Computed values

vdW-DF-cx predicts that Hf2Zr3N4 [P-3m1] (remark: doubtful: it includes the strain energy of another functional's geometry) has an enthalpy of formation of -1.98 eV/atom.
r²SCAN gives W2CuNi [Pmm2] (remark: doubtful: differences from other cells or methods may come from unequal k-meshes, smearings or other settings) a wavenumber of the lowest-lying optical phonon at the Brillouin zone centre (negative if imaginary) of -39.35 cm^-1.
PET-OMAD-S (machine-learned potential) gives SrClBr [P4/nmm] a volume per atom of 29.9 Å3/atom.
DFT-LDA predicts that Mg2La3In [Cmmm] has a theoretical bandgap energy of 0.00 eV.
N12 gives Y2GaP [C2/m] a density of states N(E) averaged over approximately EF ± 0.4 eV of 0.470 states/eV per atom.
DFT-LDA predicts that ZrSi2C3 [Imm2] has a hole effective mass mh* harmonically averaged over directions of 0.806 m_e.
r²SCAN gives NiAg4Sn [C2/m] an average distance from the Ni site to its 12 nearest neighbors of 2.877 Å.
r²SCAN predicts that Ti3As4 [I-43d] has a wavenumber of the lowest-lying optical phonon at the Brillouin zone centre (negative if imaginary) of 59.62 cm^-1.
r²SCAN predicts that SrInSn4 [C2/m] has a volume per atom of 29.5 Å3/atom.
r²SCAN predicts that KLaPo2 [P6_3/mmc] has a hole effective mass mh* harmonically averaged over directions of 0.520 m_e, a polycrystalline shear modulus in the Voigt-Reuss-Hill approximation of 13.56 GPa, a polycrystalline Young's modulus (Hill) of 34.19 GPa, an elastic constant C11 of 44.25 GPa and an elastic constant C12 of 15.90 GPa.
HISS predicts that Cd4MgSe4Te [Imm2] has a theoretical bandgap energy of 1.93 eV.
r²SCAN predicts that Cd2V2O7 [C2/m] has an enthalpy of formation of -2.19 eV/atom.
HSE gives CuAgGeS2Te [Cm] (under biaxial strain of +3% in the (010) plane, other dimensions fixed) a theoretical bandgap energy of 1.06 eV.
PET-OMat-S (machine-learned potential) gives WPtNi [P4/nmm] a B0 of 232 GPa.
HSE predicts that HfPtPd2 [I4/mmm] has an enthalpy of formation of -1.04 eV/atom.
GGA-PBEsol gives Ag2VPO6 [C2/m] (6 GPa) a static k value of 15.8.